Computed values

| formula | symmetry | system | functional | remark | result |
|---|---|---|---|---|---|
| YInGaN₃ | Imm2, orthorhombic | - | r²SCAN | - | effective mass of electrons 0.12 m_e |
| TlCdCrI₆ | P312, trigonal | - | SevenNet-0 (machine-learned potential) | - | G_VRH 5.42 GPa; Young's modulus (Voigt–Reuss–Hill average) 14.61 GPa; C11 28.68 GPa; C12 16.75 GPa; C13 11.08 GPa; C33 17.11 GPa |
| W2CrMn | Fm-3m | - | AM05 | - | formation energy per atom 0.1 eV/atom |
| CoPt₂Al₂ | Imm2, orthorhombic | - | mBEEF | doubtful: it includes the strain energy of another functional's geometry | formation energy per atom -0.6 eV/atom |
| MnRe2O8 | P-3m1 | +1.5% biaxial strain in the (0001) plane | PBEsol+SOC | not the ground state | total magnetic moment per atom 0.5 μB/atom |
| Bi₂WO₆ | C2/m, monoclinic | - | r²SCAN | - | effective mass of electrons 2.25 m_e |
| IrRhSi₂ | P2₁/m, monoclinic | +0.5% equibiaxial strain in (010) | r²SCAN | - | lattice constant a 5.586 Å; b-axis lattice constant 3.133 Å; c lattice constant 6.373 Å; density ρ 10.46 g/cm^3; mean nearest-neighbour (NN) spacing 2.411 Å; shortest Ir–neighbor distance in the first coordination shell 2.418 Å |
| Mo₃Co₂NiSi₃ | P3m1, trigonal | +2% [11̄00] uniaxial strain, lateral dimensions fixed | WC | - | density of electronic states g(E) within roughly 0.2 eV on either side of the Fermi level 0.604 states/eV per atom |
| Ti₃W₂Rh | I4/mmm, tetragonal | I4/mmm-type order, 67% pairs of dissimilar atoms | GGA-PBEsol | - | formation energy per atom -0.3 eV/atom |
| MnCo₄Fe₄ | I4/mmm, tetragonal | - | MEAM (force field) | - | G_VRH 56.71 GPa; Young's modulus (Voigt–Reuss–Hill average) 154.2 GPa; C11 289.1 GPa; C12 93.60 GPa; C13 160.3 GPa; C33 248.2 GPa |
| MnAg₃ | I4/mmm, tetragonal | - | r²SCAN | not the ground state | calculated bandgap energy 0.0 eV |
| CaZn3In | I4mm | -2% biaxial strain in the (100) plane | GGA-PBEsol | - | density of electronic states g(E) within roughly 0.2 eV on either side of the Fermi level 0.410 states/eV per atom; energy relative to the unstrained structure 4.797 meV atom⁻¹; mean in-plane stress σ_∥ (positive = tensile) -1.823 GPa |
| Nb3Ir | Pm-3n | +1% uniaxial strain along [111] | HSE | - | density of electronic states g(E) within roughly 0.2 eV on either side of the Fermi level 0.272 states/eV per atom |
| NaHg₂InS₄ | Cm, monoclinic | - | HSE | - | energy at which optical absorption first reaches 10 per micrometre 2.570 eV; R(589 nm) 19.79 %; n at 589 nm 2.554; 589 nm extinction coefficient 0.324; n at 193 nm 2.212; 193 nm extinction coefficient 0.921 |
| Fe₃GaIn₂ | P4/mmm, tetragonal | - | GGA-PBEsol | - | maximum atom-resolved spin moment 2.124 μ_B; μ_orb of the most magnetic element 0.084 μ_B; G_VRH 40.84 GPa; Young's modulus (Voigt–Reuss–Hill average) 110.1 GPa; C11 140.7 GPa; C12 116.9 GPa |
| Sr₄Ga₆O₁₂S | I4̄3m, cubic | +2.25% equibiaxial strain in (001) | HSE | - | calculated bandgap energy 3.6 eV |